Crystal & Symmetry & Method & Remark & Result \\
\hline
C9H16DyNaO9 & P-1 & r2SCAN+rVV10 & - & elastic constant (C11) 41.9 GPa; elastic constant (C12) 9.8 GPa; elastic constant (C13) 6.0 GPa; elastic constant (C22) 37.2 GPa; elastic constant (C23) 7.6 GPa; elastic constant (C33) 17.3 GPa \\
Hg (mercury) & Im$\bar{3}$m & DFT (r2SCAN) & - & elastic constant (C11) 21.1 GPa; elastic constant (C12) 17.5 GPa; elastic constant (C44) 4.7 GPa \\
K$_{2}$BeO$_{2}$ & P2$_{1}$/c & DFT (r2SCAN) & - & elastic constant (C46) -5.4 GPa \\
MgMo$_{2}$O$_{2}$(PO$_{4}$)$_{2}$ & P$\bar{1}$ & r2SCAN+U & - & elastic constant (C45) -14.7 GPa; elastic constant (C46) 12.4 GPa; elastic constant (C56) 5.4 GPa \\
Zn$_{2}$Co$_{3}$O$_{8}$ & P$\bar{1}$ & r2SCAN+U & - & elastic constant (C11) 316 GPa; elastic constant (C12) 112 GPa; elastic constant (C13) 105 GPa; elastic constant (C22) 209 GPa; elastic constant (C23) 158 GPa; elastic constant (C33) 246 GPa \\
Ti$_{2}$ZnGa$_{3}$ & Cmmm & DFT (r2SCAN) & - & elastic constant (C11) 221 GPa; elastic constant (C12) 66.4 GPa; elastic constant (C13) 83.3 GPa; elastic constant (C22) 218 GPa; elastic constant (C23) 70.1 GPa; elastic constant (C33) 198 GPa \\
B$_2$Ir$_2$Tb & Fddd & DFT (r2SCAN) & - & elastic constant (C11) 230 GPa; elastic constant (C12) 168 GPa; elastic constant (C13) 218 GPa; elastic constant (C22) 351 GPa; elastic constant (C23) 143 GPa; elastic constant (C33) 264 GPa \\
OsO2F3 & Pc & r2SCAN+rVV10 & - & elastic constant (C44) 18.8 GPa; elastic constant (C55) 19.1 GPa; elastic constant (C66) 16.5 GPa; elastic constant (C15) 4.6 GPa; elastic constant (C25) 2.1 GPa; elastic constant (C35) 2.5 GPa \\
Pb$_{3}$AlF$_{9}$·H$_{2}$O & P$\bar{1}$ & DFT (r2SCAN) & - & elastic constant (C45) -4.8 GPa; elastic constant (C46) 2.1 GPa; elastic constant (C56) 3.1 GPa \\
LaNiSnSi & Cmcm & DFT (r2SCAN) & - & elastic constant (C11) 141 GPa; elastic constant (C12) 60.3 GPa; elastic constant (C13) 51.5 GPa; elastic constant (C22) 143 GPa; elastic constant (C23) 70.5 GPa; elastic constant (C33) 176 GPa \\
MgZr$_{4}$Zn$_{3}$ & P4/mmm & DFT (r2SCAN) & - & elastic constant (C11) 181 GPa; elastic constant (C12) 38.0 GPa; elastic constant (C13) 86.5 GPa; elastic constant (C33) 129 GPa; elastic constant (C44) 73.2 GPa; elastic constant (C66) 23.0 GPa \\
Sc$_{2}$OSe$_{2}$ & C2/m & DFT (r2SCAN) & - & elastic constant (C44) 29.4 GPa; elastic constant (C55) 29.9 GPa; elastic constant (C66) 37.9 GPa; elastic constant (C15) 1.2 GPa; elastic constant (C25) -6.5 GPa; elastic constant (C35) 9.9 GPa \\
Ca$_{3}$IrSn$_{3}$ & C2/m & DFT (r2SCAN) & - & elastic constant (C46) 4.3 GPa \\
Sc6BiAs2P3 & C2/m & DFT (r2SCAN) & - & elastic constant (C44) 80.0 GPa; elastic constant (C55) 50.1 GPa; elastic constant (C66) 47.4 GPa; elastic constant (C15) 15.9 GPa; elastic constant (C25) -8.5 GPa; elastic constant (C35) -8.3 GPa \\
C$_{28}$H$_{32}$N$_{2}$Si$_{2}$ & P$\bar{1}$ & r2SCAN+rVV10 & - & elastic constant (C44) 9.0 GPa; elastic constant (C55) 5.5 GPa; elastic constant (C66) 8.3 GPa; elastic constant (C14) -3.6 GPa; elastic constant (C15) 2.0 GPa; elastic constant (C16) -3.2 GPa \\
Al$_{2}$CrO$_{5}$ & C2/c & r2SCAN+U & - & elastic constant (C11) 371 GPa; elastic constant (C12) 132 GPa; elastic constant (C13) 155 GPa; elastic constant (C22) 454 GPa; elastic constant (C23) 127 GPa; elastic constant (C33) 441 GPa \\
MgGaAs & C2 & DFT (r2SCAN) & - & elastic constant (C46) 5.0 GPa \\
BiAsO3 & P21/m & r2SCAN+rVV10 & - & elastic constant (C11) 26.0 GPa; elastic constant (C12) 29.5 GPa; elastic constant (C13) 20.3 GPa; elastic constant (C22) 128 GPa; elastic constant (C23) 12.7 GPa; elastic constant (C33) 124 GPa \\
Cu(NH$_{3}$)$_{5}$F$_{2}$·NH$_{3}$ & P2$_{1}$ & r2SCAN+rVV10 & - & elastic constant (C11) 33.8 GPa; elastic constant (C12) 23.1 GPa; elastic constant (C13) 16.3 GPa; elastic constant (C22) 35.1 GPa; elastic constant (C23) 20.0 GPa; elastic constant (C33) 37.5 GPa \\
NaMg$_{4}$V$_{3}$O$_{12}$ & I$\bar{4}$2d & DFT (r2SCAN) & - & elastic constant (C11) 210 GPa; elastic constant (C12) 93.9 GPa; elastic constant (C13) 80.8 GPa; elastic constant (C33) 149 GPa; elastic constant (C44) 61.5 GPa; elastic constant (C66) 65.2 GPa \\
SrSn$_{3}$S$_{4}$ & Pm & r2SCAN+rVV10 & - & elastic constant (C46) 0.4 GPa \\
CaIn$_{2}$As$_{2}$ & P6$_{3}$/mmc & r2SCAN+rVV10 & - & elastic constant (C11) 106 GPa; elastic constant (C12) 30.4 GPa; elastic constant (C13) 30.5 GPa; elastic constant (C33) 102 GPa; elastic constant (C44) 30.7 GPa \\
Ca$_{3}$Ga$_{2}$Al$_{4}$ & C2/m & DFT (r2SCAN) & - & elastic constant (C46) -7.1 GPa \\
C30H32N6NiO4P2S4 & P-1 & r2SCAN+rVV10 & - & elastic constant (C45) 0.4 GPa; elastic constant (C46) 0.6 GPa; elastic constant (C56) 0.3 GPa \\
SrFe$_{2}$(P$_{2}$O$_{7}$)$_{2}$ & P$\bar{1}$ & r2SCAN+U & - & elastic constant (C24) 10.0 GPa; elastic constant (C25) -19.6 GPa; elastic constant (C26) 8.0 GPa; elastic constant (C34) -14.4 GPa; elastic constant (C35) -5.0 GPa; elastic constant (C36) 18.5 GPa \\
Ba3LaS4 & P2/c & r2SCAN+rVV10 & - & elastic constant (C46) 16.1 GPa \\
ZnBeO$_{2}$ & I$\bar{4}$2d & DFT (r2SCAN) & - & elastic constant (C11) 279 GPa; elastic constant (C12) 149 GPa; elastic constant (C13) 148 GPa; elastic constant (C33) 215 GPa; elastic constant (C44) 127 GPa; elastic constant (C66) 119 GPa \\
FeCoPd$_{2}$P$_{2}$ & P$\bar{4}$m2 & DFT (r2SCAN) & - & elastic constant (C11) 275 GPa; elastic constant (C12) 142 GPa; elastic constant (C13) 135 GPa; elastic constant (C33) 371 GPa; elastic constant (C44) 38.4 GPa; elastic constant (C66) 111 GPa \\
CaZnBi$_{2}$ & I4/mmm & r2SCAN+rVV10 & - & elastic constant (C11) 90.1 GPa; elastic constant (C12) 40.1 GPa; elastic constant (C13) 25.8 GPa; elastic constant (C33) 44.3 GPa; elastic constant (C44) 14.2 GPa; elastic constant (C66) 34.8 GPa \\
Ta$_{5}$Mn & P4/mmm & DFT (r2SCAN) & - & elastic constant (C11) 333 GPa; elastic constant (C12) 159 GPa; elastic constant (C13) 165 GPa; elastic constant (C33) 293 GPa; elastic constant (C44) 84.5 GPa; elastic constant (C66) 73.3 GPa \\
InGa$_{7}$Sn$_{2}$ & Cmmm & DFT (r2SCAN) & elastically unstable & elastic constant (C44) -1.4 GPa; elastic constant (C55) 5.4 GPa; elastic constant (C66) 2.3 GPa \\
Mg3PdAu & Cmcm & DFT (r2SCAN) & - & elastic constant (C44) 56.7 GPa; elastic constant (C55) 10.8 GPa; elastic constant (C66) 56.6 GPa \\